{"formula": "interstitial O2 in amorphous InGaZnO_x (In:Ga:Zn = 2:1:1)", "case": "charge -1, as a superoxide ion, with O bonded to In at 2.35 Å, Zn at 2.44 Å, and O bonded to Ga at 2.09 Å, In at 2.41 Å", "xc": "r²SCAN", "remark": "a learned potential made the glass", "O-O bond length [Å]": 1.328, "highest harmonic wavenumber of the defect's atoms, with the host held [cm-1]": 1150, "mean Bader charge of that O [e]": -0.42}